- Nb4GaGe in P4/mcc, (101) surface, 6.0 Å film: PBEsol γ_surf 2.36 J/m2
- CrGa2Ir (1 1 0) in Fm-3m, t_film = 6.4 Å: r2SCAN (remark: doubtful: it includes the strain energy of another functional's geometry) γ_surf 1.18 J/m2